Calculated properties

Task: estimate the r²SCAN result for interstitial Li in Ti2AlN in P63/mmc.
Answer: Bader charge of Li 0.76 e, magnetic moment of Li 0 μB, relaxation volume 8.3 Å³, shortest Li-Al distance 2.15 Å and shortest Li-Ti distance 2.79 Å

Q: What does r²SCAN give for an extra Li atom in amorphous HfSiO4 (charge +1, mean over cells' lowest sites) (remark: a learned potential made the glass)?
A: The Bader charge of Li is 0.93 e and the net spin moment is 0.0 μB.